r2SCAN run on an O vacancy with added F near the interface of amorphous HfO2 on amorphous In3GaZn2O8, 1.2 Å into the amorphous In3GaZn2O8 from interface 1 (remark: one site in one model; not checked against measurements) finished: fluorine binding energy (positive when bound, relative to the free atom) for a charge-conserving reaction at q = +1 = 5.68 eV
HSE06 run on undercoordinated Si site (three O neighbors, one dangling bond) to which F has been added near the boundary between SiO2 and the polar planes of 4H-SiC, a-SiO2, 4.6 Å from interface 1 with the Si-terminated (0001) face of 4H-SiC (remark: one site in one model; the site was built around H, so may be tight; a lower structure may be missing; not checked against measurements) finished: fluorine binding energy (positive when bound, relative to the free atom) for a charge-conserving reaction at q = 0 = 6.89 eV, binding energy relative to an isolated F atom (positive if bound) with the Fermi level at the 4H-SiC valence band maximum = 4.83 eV, energy cost of removing the bound F as a free atom with E_F at mid-gap of 4H-SiC = 6.40 eV, BE w.r.t. free F atom (positive = bound, E_F at 4H-SiC CB edge) = 6.87 eV